Calculated properties

1. CoNiPd2 [P4/mmm, No. 123]: r²SCAN mean Bader charge (Co) 0.51 e, mean Bader charge (Ni) 0.20 e, mean Bader charge (Pd) -0.36 e
2. Na2AuSb2 [C2/m]: r²SCAN+rVV10 mean Bader charge (Na) 0.83 e, mean Bader charge (Au) -0.81 e, mean Bader charge (Sb) -0.43 e
3. La3Pd2Sn7 [Cmmm, No. 65]: r²SCAN mean Bader charge (La) 1.45 e, mean Bader charge (Pd) -0.97 e, mean Bader charge (Sn) -0.34 e
4. Ba3Pt2Sn4 [C2/m, No. 12]: r²SCAN mean Bader charge (Ba) 1.25 e, mean Bader charge (Pt) -1.37 e, mean Bader charge (Sn) -0.25 e
5. Ba2PtBi3 [Fmmm]: r²SCAN+rVV10 mean Bader charge (Ba) 1.31 e, mean Bader charge (Pt) -1.08 e, mean Bader charge (Bi) -0.51 e
6. As4Cr3Ni [P2/m, No. 10]: r²SCAN mean Bader charge (Cr) 0.96 e, mean Bader charge (Ni) 0.23 e, mean Bader charge (As) -0.78 e
7. ordered SrTe0.5Se0.5 [R3m, No. 160]: r²SCAN+rVV10 mean Bader charge (Sr) 1.49 e, mean Bader charge (Te) -1.45 e, mean Bader charge (Se) -1.52 e
8. FeRuIrGe [F-43m]: r²SCAN mean Bader charge (Fe) 0.79 e, mean Bader charge (Ru) -0.33 e, mean Bader charge (Ir) -0.94 e, mean Bader charge (Ge) 0.48 e
9. Ni2Sc5Si [I4/mcm, No. 140]: r²SCAN mean Bader charge (Sc) 1.34 e, mean Bader charge (Ni) -2.01 e, mean Bader charge (Si) -2.51 e
10. PdPt3Ta [C2/c, No. 15]: r²SCAN mean Bader charge (Ta) 1.80 e, mean Bader charge (Pd) -0.18 e, mean Bader charge (Pt) -0.54 e
11. Ba5Ga2Ge [I4/mcm, No. 140]: r²SCAN mean Bader charge (Ba) 1.01 e, mean Bader charge (Ga) -1.40 e, mean Bader charge (Ge) -2.21 e
12. Ba2In2MgSr [Pmc2_1, No. 26]: r²SCAN mean Bader charge (Ba) 0.96 e, mean Bader charge (Sr) 1.27 e, mean Bader charge (Mg) 1.03 e, mean Bader charge (In) -2.11 e
13. Cu2PtSc4Zn [R-3m, No. 166]: r²SCAN mean Bader charge (Sc) 1.54 e, mean Bader charge (Pt) -2.36 e, mean Bader charge (Cu) -1.25 e, mean Bader charge (Zn) -1.29 e
14. CaPt5Sc4 [P4/mmm, No. 123]: r²SCAN mean Bader charge (Ca) 1.37 e, mean Bader charge (Sc) 1.68 e, mean Bader charge (Pt) -1.62 e
15. BaNaS3Sb [P2_1/c, No. 14]: r²SCAN+rVV10 mean Bader charge (Na) 0.86 e, mean Bader charge (Ba) 1.49 e, mean Bader charge (Sb) 1.11 e, mean Bader charge (S) -1.16 e
16. Au2BaSSe3Sn [P1, No. 1]: r²SCAN+rVV10 mean Bader charge (Ba) 1.54 e, mean Bader charge (Au) -0.02 e, mean Bader charge (Sn) 1.33 e, mean Bader charge (Se) -0.67 e, mean Bader charge (S) -0.81 e